| Crystal | Symmetry | System | Method | Remark | Result |
|---|---|---|---|---|---|
| amorphous In-Ga-Zn oxide (In:Ga:Zn = 2:3:1) | - | Ga atom (neighbours O at 1.79, 1.81 and 1.90 Å; H at 1.69 Å; nearest metal Ga at 3.11 Å; 1.69 Å from the defect) at an O vacancy holding two H (charge +2; as one H on metal and a hydroxyl; the missing O was bonded to 2 In and 1 Ga; nearest metals Ga at 1.8 Å, In at 2.1 Å, In at 2.5 Å, Ga at 2.9 Å and Zn at 3.1 Å) | r2SCAN ΔSCF | not checked against measurements; a learned potential made the glass; without the cell's charged background, about 0.2 eV higher per unit of positive charge | ΔBE(Ga 2p) relative to the Ga mean in the defect-free film 0.56 eV |
| zinc-blende gallium phosphide | - | Te-on-P substitution next to a Ga monovacancy, charge -2, atom: Ga with 3 P at 2.35 to 2.36 Å and 1 Te at 2.61 Å, 2.6 Å from the defect | HSE06 ΔSCF on r2SCAN geometries | such values missed their lab check, which had only other elements; one k-point can split like atoms by about 0.3 eV | ΔBE(Ga 2p) vs. defect-free bulk -0.45 eV |
| β-gallium(III) oxide | C2/m | In-on-Ga substitution next to a Ga monovacancy, charge -3, on the Ga site with 4 O at 1.84 to 1.87 Å, the Ga site with 4 O at 1.84 to 1.87 Å, the Ga site with 4 O at 1.84 to 1.87 Å and the Ga site with 6 O at 1.94 to 2.08 Å, atom: Ga with 6 O at 1.89 to 2.17 Å, part of the defect | HSE06 ΔSCF on r2SCAN geometries | such values missed their lab check, which had only other elements | ΔE$_B$(Ga 2p) relative to the perfect-crystal Ga site average -1.44 eV |
| Al$_{0.25}$Ga$_{0.75}$N grown pseudomorphically on GaN(0001) | - | Ga atom (bonded to 4 N at 1.95 to 1.96 Å; 3.4 Å from the defect's centre; 4.2 Å into the Al0.25Ga0.75N from the interface at the Ga face (0001) of GaN) (the higher in binding energy of 2 such) at interstitial H (charge +1; 5.3 Å into the Al0.25Ga0.75N from the interface at the Ga face (0001) of GaN) in a stack | PBEsol ΔSCF on HSE06 geometries | atoms' shifts narrowly missed their lab check; one small model of the interface; the alloy is an ordered stand-in | Ga 2p core-level shift relative to the same atom in the defect-free structure 0.28 eV; initial-state Ga 2p binding energy shift relative to the same atom in the defect-free structure 0.28 eV; final-state contribution to the Ga 2p core-level shift relative to the same atom without the defect 0.00 eV |
| amorphous Ga-Zn oxide (Ga:Zn = 1:5) | - | Ga atom (with a share of the trapped electrons; neighbours O at 1.91, 1.98 and 1.99 Å; nearest metal Zn at 2.44 Å; 1.62 Å from the defect) at an O vacancy holding one H (charge -1; as H on metal; the missing O was bonded to 1 Ga and 3 Zn; nearest metals Ga at 1.6 Å, Zn at 1.8 Å, Zn at 2.1 Å, Zn at 2.7 Å and Ga at 3.2 Å) | r2SCAN ΔSCF | not checked against measurements; a learned potential made the glass; metals trap two of the electrons, and in HSE06 such forms are almost never as stable as charge +1; without the cell's charged background, about 0.2 eV higher per unit of positive charge | ΔBE(Ga 2p) relative to the Ga mean in the defect-free film -0.36 eV |
| non-crystalline In–Ga–Zn oxide with [In]:[Ga]:[Zn] = 3:2:1 | - | Ga atom (neighbours O at 1.88, 1.94, 1.99, 2.14 and 2.19 Å; H at 1.73 Å; nearest metal In at 2.89 Å; 1.73 Å from the defect) at interstitial H (charge -1; as H on metal; nearest metals Ga at 1.7 Å, Ga at 1.9 Å, Ga at 2.8 Å, Ga at 2.9 Å and In at 3.3 Å) | HSE06 ΔSCF on r2SCAN geometries | not checked against measurements; a learned potential made the glass; usually not the lowest form at this charge; without the cell's charged background, about 0.2 eV higher per unit of positive charge | ΔBE(Ga 2p) relative to the Ga mean in the defect-free film -0.34 eV |
| Al$_2$SiO$_5$ on (0001) GaN | - | Ga atom (bonded to 3 N at 1.87 to 1.89 Å and 1 H at 1.95 Å; bonded to the added H; 3.4 Å into the GaN from the interface at the N face (000-1) of GaN) at interstitial H (charge +1; 5.4 Å into the GaN from the interface at the N face (000-1) of GaN) in a stack | HSE06 ΔSCF | atoms' shifts narrowly missed their lab check; one small model of the interface | E$_B$(Ga 2p) − ⟨E$_B$⟩(Ga 2p inside defect-free GaN) 1.32 eV |
| amorphous indium-gallium oxide (1:5 In:Ga) | - | Ga atom (neighbours O at 1.81, 1.84, 1.85 and 1.88 Å; nearest metal Ga at 2.99 Å; 2.52 Å from the defect) at interstitial H (charge +1; as a hydroxyl; nearest metals Ga at 2.3 Å, Ga at 2.5 Å, Ga at 2.7 Å, In at 2.9 Å and In at 3.1 Å) | LAK ΔSCF on r2SCAN geometries | not checked against measurements; a learned potential made the glass; without the cell's charged background, about 0.2 eV higher per unit of positive charge | ΔBE(Ga 2p) relative to the Ga mean in the defect-free film -0.05 eV |
| amorphous indium-gallium oxide (2:1 In:Ga) | - | Ga atom (neighbours O at 1.82, 1.85 and 1.86 Å; H at 1.63 Å; nearest metal Ga at 3.10 Å; 1.63 Å from the defect) at an O vacancy holding two H (charge 0; as two H on metals; the missing O was bonded to 2 In and 2 Ga; nearest metals Ga at 2.0 Å, Ga at 2.0 Å, In at 2.6 Å, In at 2.6 Å and Ga at 3.5 Å) | LAK ΔSCF on r2SCAN geometries | not checked against measurements; a learned potential made the glass | ΔBE(Ga 2p) relative to the Ga mean in the defect-free film 0.37 eV |
| wurtzite gallium nitride | P6$_3$mc | Li-on-Ga substitution next to interstitial H, charge -1, atom: Ga with 4 N at 1.91 to 1.97 Å and 1 Li at 2.66 Å, 2.7 Å from the defect | PBEsol ΔSCF on r2SCAN geometries | such values missed their lab check, which had only other elements | ΔBE(Ga 2p) vs. defect-free bulk -0.54 eV |
| amorphous gallium-zinc oxide (5:1 Ga:Zn) | - | Ga atom (neighbours O at 1.83, 1.86, 1.90 and 1.93 Å; nearest metal Ga at 2.95 Å; 3.47 Å from the defect) at interstitial H (charge +1; as a hydroxyl; nearest metals Ga at 2.4 Å, Ga at 2.5 Å, Ga at 2.9 Å, Ga at 3.1 Å and Zn at 3.3 Å) | r2SCAN ΔSCF | not checked against measurements; a learned potential made the glass; without the cell's charged background, about 0.2 eV higher per unit of positive charge | ΔBE(Ga 2p) relative to the Ga mean in the defect-free film 0.69 eV |
| amorphous gallium-zinc oxide (1:1 Ga:Zn) | - | Ga atom (with a share of the trapped electrons; neighbours O at 1.84, 1.97 and 1.98 Å; nearest metal Zn at 2.65 Å; 1.62 Å from the defect) at an O vacancy (charge 0; the missing O was bonded to 1 Ga and 3 Zn; nearest metals Zn at 1.6 Å, Ga at 1.6 Å, Zn at 1.8 Å, Ga at 3.0 Å and Zn at 3.0 Å) | LAK ΔSCF on r2SCAN geometries | not checked against measurements; a learned potential made the glass | ΔBE(Ga 2p) relative to the Ga mean in the defect-free film -0.18 eV |
| CuAu-I ordered InGaAs$_2$ | P-4m2 | Cd-on-Ga substitution, In and Ga in alternate (001) planes (the real alloy is mostly random), charge -1, atom: Ga with 4 As at 2.42 to 2.49 Å, 4.2 Å from the defect | r2SCAN ΔSCF | such values missed their lab check, which had only other elements; one k-point can split like atoms by about 0.3 eV | ΔBE(Ga 2p) vs. defect-free bulk -0.27 eV; initial-state Ga 2p binding-energy shift with respect to the pristine crystal -0.27 eV; final-state contribution to the Ga 2p core-level shift relative to the perfect crystal 0.00 eV |
| amorphous In-Ga-Zn oxide (In:Ga:Zn = 2:1:2) | - | Ga atom (neighbours O at 1.82, 1.83 and 1.86 Å; H at 1.63 Å; nearest metal Zn at 2.96 Å; 1.63 Å from the defect) at an O vacancy holding two H (charge 0; as two H on metals; the missing O was bonded to 1 In, 1 Ga and 1 Zn; nearest metals Ga at 1.7 Å, Zn at 2.1 Å, In at 2.2 Å, Zn at 3.4 Å and Ga at 3.5 Å) | LAK ΔSCF on r2SCAN geometries | not checked against measurements; a learned potential made the glass | ΔBE(Ga 2p) relative to the Ga mean in the defect-free film 0.43 eV |
| Si3N4 on the polar faces of GaN | - | Ga atom (bonded to 4 N at 1.84 to 1.96 Å; 1.8 Å from the defect's centre; 1.5 Å into the GaN from the interface at the N face (000-1) of GaN) at an N dangling bond (backed by three Ga) (charge -1; 0.9 Å into the GaN from the interface at the N face (000-1) of GaN) in a stack | r2SCAN ΔSCF on HSE06 geometries | atoms' shifts narrowly missed their lab check; one small model of the interface | E$_B$(Ga 2p) − ⟨E$_B$⟩(Ga 2p inside defect-free GaN) -0.57 eV |
| amorphous indium-gallium oxide (1:2 In:Ga) | - | Ga atom (neighbours O at 1.85, 1.89 and 1.94 Å; H at 1.56 Å; nearest metal In at 3.02 Å; 1.56 Å from the defect) at an O vacancy holding one H (charge +1; as H on metal; the missing O was bonded to 3 Ga; nearest metals Ga at 1.6 Å, Ga at 2.8 Å, Ga at 2.9 Å, In at 3.1 Å and Ga at 3.5 Å) | LAK ΔSCF on r2SCAN geometries | not checked against measurements; a learned potential made the glass; without the cell's charged background, about 0.2 eV higher per unit of positive charge | ΔBE(Ga 2p) relative to the Ga mean in the defect-free film -0.10 eV |